| formula | space group | system | method | remark | result |
|---|---|---|---|---|---|
| amorphous HfO₂ film surface carrying 6.7 fluorine atoms per nm² | - | reaction Hf(PMe3)* + 4 F* → Hf vacancy + HfF4(PMe3)(g) at a top Hf atom (originally bonded to 5 F and 1 O), lateral cell area of 1.19 nm² | ωB97M-V//r2SCAN+rVV10 | not checked against measurements; a state may be metastable; one patch of a glass that a learned potential made; the surface is metastable, as it has a lower form | E_des(etch product) 4.93 eV |
| oxygen vacancy in a TiN(001)/a-Al₂O₃/TiN(001) electrode stack | - | 2.0 Å from the outermost atomic plane of the electrode at interface 2, coordinated by 2 Al and 1 Ti, 8.6×10¹³ cm⁻² | DFT (r2SCAN) | one site in one model | Bader electron transfer from the defect to the electrode 0.41; shortest distance d(Al–Ti) across the vacancy site 2.83 Å |
| dissociative electron capture by gaseous CH₂FCHF to form atomic fluorine and CH₂FCH⁻ (a loose cluster of fragments) | - | parent molecule: 1,2-difluoroethyl radical | r2SCAN-D4//ωB97X-D3(BJ) | not checked against measurements | Eth (thermochemical, 0 K) 3.18 eV |
| bixbyite diindium trioxide | - | In vacancy, charge 0, spin 1/2, on the In site with 6 O at a mean 2.19 Å, about C2 symmetry, nucleus: In with 6 O at 2.13 to 2.47 Å, 2.47 Å from the atom with the most spin, mean of 2 alike | DD-PBE0 on HSE06 geometries | the isotropic part lacks core polarization | Fermi contact hyperfine parameter a of ¹¹⁵In -30.9 MHz; anisotropic ¹¹⁵In hyperfine interaction constant b (A∥ = a + 2b) 0.63 MHz |
| InGaZnO4 | P2/m | Cr on Ga's site, Ga and Zn ordered in rows, charge +1, spin 1, about Cs symmetry, nucleus: In with 6 O at 2.14 to 2.23 Å, 3.61 Å from the atom with the most spin, mean of 2 alike | hybrid DFT (HSE06) | - | site spin magnetisation (Voronoi-cell integration) 0.003 electrons; s-orbital spin population in the atom's PAW sphere 0.001 electrons; p-orbital spin population in the atom's PAW sphere 0.001 electrons |
| Ni₁₂Ca₂As₇ | P6̄, hexagonal | r²SCAN geometry | DFT (r2SCAN) | - | vF (Fermi-surface average) 2.41 ×10⁵ m/s |
| third transition state in the aqueous cleavage of the Si-H bond of Si(SiH3)(CH3)(OH)-H (a cluster model of silicon with carbon) by F⁻ | - | 3 further explicit waters, etchant at 1 mol/L, associative path; at this point: H transfer | ωB97M-V/SMD//B3LYP-D4 | - | intrinsic atomic orbital (IAO) charge on the Si center 1.45 e; leaving H atom charge (IAO) -0.44 e |
| clean CoSi₂(111) surface with Si-Co-Si trilayer termination | - | reaction BuSH → C4H8* + HS* + H* (in which further bonds part too; BuSH = butanethiol), lateral cell area: 1.10 nm² | rev-vdW-DF2//r2SCAN+rVV10 | not checked against measurements; other bonds change too | ΔE, separated reactants → adsorbed products -1.20 eV |